Task: estimate the r2SCAN meta-GGA result for the (010) surface of YCu2Sb2 [Cmcm].
Answer: adsorption energy of H2O by r2SCAN -0.76 eV, adsorption energy of NH3 by r2SCAN -0.91 eV and adsorption energy of H2O less that of NH3 by r2SCAN 0.142 eV

Task: estimate the r2SCAN meta-GGA result for ZrVFe [Amm2].
Answer: largest atomic moment 2.40 μB, magnetisation 0.18 T and size of the spin polarisation at Fermi level 30 %

Task: estimate the r2SCAN+rVV10 result for Gd₅N [R-3m].
Answer: volume 27.9 Å³ per atom

Q: What does r2SCAN meta-GGA give for the Ti₂Cr₃Si (0001) surface [P6₃/mmc] (without spin polarization)?
A: The surface energy is 2.87 J/m².

Task: estimate the G0W0 from r2SCAN result for LiBa₄Sb₃O₁₂ [Im-3m].
Answer: computed band gap by G0W0 4.05 eV

Q: What does r2SCAN meta-GGA give for Nb₃Mo₃AlSn [R3]?
A: The volume is 16.9 Å³ per atom.

Task: estimate the r2SCAN meta-GGA result for Li₃Pu₂Rh₄ [P-3m1].
Answer: shear modulus 28 GPa and Young's modulus 77 GPa

Q: What does r2SCAN meta-GGA give for LaPd6Te2 [I4mm]?
A: The density is 9.35 g/cm³, the energy above competing phases is 95 meV/atom, the cohesive energy is 4.21 eV/atom and the states at Fermi level is 0.40 per eV per atom.

Q: What does the study of a molecule's splitting in DFT (r2SCAN, on a path from the gas that only a learned potential relaxed) give for the LaMg₃Ag₂ (30-31) surface [P6/mmm] (remark: on (30−31))?
A: The barrier to splitting gaseous H2 in r2SCAN is 0 eV.

Task: estimate the r2SCAN+rVV10 result for Ba₃SeO₆ [C2/m].
Answer: formation energy -2.31 eV per atom

Q: What does vdW-DF-cx give for Ba₂CuCd [P6₃/mmc]?
A: The volume is 38.1 Å³ per atom.

Task: estimate the r2SCAN+D4 result for Pt2Bi3Te [P-3m1].
Answer: computed band gap 0.00 eV